First-principles data

Calculations on non-defect Ga-O bond near the interface of a-In3GaZn2O8 covered by a-Al2O3 (0.4 Å into the amorphous Al2O3 from interface 1, total charge 0, reaction: Ga-O + H2O → Ga-OH + H-O) with DFT-HSE06 (remark: one path at one site in one model; not checked against measurements) yield a forward barrier of 0.87 eV.
With r2SCAN+rVV10, we obtain for free-standing monolayer 1H-MoTe2 with two Te vacancies, one in each face and as close as they can be (in a periodic sheet of 61 atoms) a highest filled level relative to the vacuum of -5.10 eV and a lowest empty level relative to the vacuum of -4.03 eV.